We ran SevenNet-0 (machine-learned potential) on ZrHfS3O (Amm2) and found that its volume per atom is 19.8 Å³ per atom. We ran PBEsol on NbTiHfN3 (I4mm) and found that its volume per atom is 10.5 Å³ per atom. We ran PBEsol on a (11-20)-oriented ordered Cd0.75Zn0.25Se surface (P3m1) (slab thickness = 4.2 Å) and found that its VBM depth below vacuum is 5.94 eV. When ordered Ga0.5Al0.5Sb0.75As0.25 (Fmm2) is calculated with PET-MAD-S 1.6 (machine-learned potential), the volume per atom is 27.5 Å³ per atom. When ordered Ba0.5Sr0.5Hf0.5Zr0.5O3 (P2/m) is calculated with PBE, the m_e* is 0.52 m₀. When I substituting for Se in trigonal Se (P3221) (1 in 27) is calculated with PBE+D3(BJ), the a-axis length is 4.066 Å, the c-axis length is 5.227 Å, the average of the 2 shortest interatomic distances from the doping site is 2.961 Å and the relative change in mean atomic volume is 2.283 %. We ran PBEsol on VInC2 (R3m) and found that its a-axis length is 3.404 Å, its c-axis length is 16.30 Å, its mass per unit volume is 5.780 g/cm3, its mean distance to the closest neighbouring atom is 1.942 Å and its separation of the closest pair of atoms is 1.789 Å. When ordered In0.5Al0.5P0.5As0.5 (R3m) is calculated with PBEsol, the volume per atom is 24.1 Å³ per atom. We ran PBEsol on a (001)-oriented RuTiGe surface (P4/nmm) (slab thickness = 18.2 Å) and found that its work function is 3.93 eV. In the lab, ZnTe (F-43m) shows an electron affinity of 3.5 eV (300 K). When the (110) surface of ZnTe (F-43m) (6.4 Å film) is calculated with PW91, the electron affinity χ is 3.73 eV. We ran LDA on W2NbTaS5O3 (Cm) and found that its calculated VBM–CBM gap is 0.00 eV. When the (110) surface of chalcopyrite InGaP2 (I-42d) (8.0 Å film) is calculated with PBE (remark: doubtful: it includes the strain energy of another functional's geometry), the surface energy γ is 0.64 J m⁻². We ran PBEsol on a (010)-oriented ordered Ta0.5Nb0.5As0.5P0.5 surface (Pc) (slab thickness = 4.8 Å) and found that its work function is 4.67 eV. When NaMoO2 (R-3m) is calculated with RPBE, the mean density of states in a window of roughly ±0.2 eV centred on E_F is 0.272 states/eV per atom and the average Fermi velocity is 6.445 10⁵ m/s. We ran vdW-DF-C09 on an atomically thin sheet of InS (P6_3/mmc) (2-layer-thick film) and found that its VBM depth below vacuum is 6.08 eV. Experimentally, bulk HgS (phase not stated) has a band gap of 2.0 eV (pigment vermilion). We ran HSE06 on a (11-20)-oriented wurtzite HgS surface (P6_3mc) (slab thickness = 8.3 Å) and found that its calculated VBM–CBM gap is 1.81 eV.